DFT results

compound; symmetry; theory; CBM effective mass [mₑ]
SrAl2Ge2O8; P-3, #147; r²SCAN+D3(BJ)-ATM; 0.44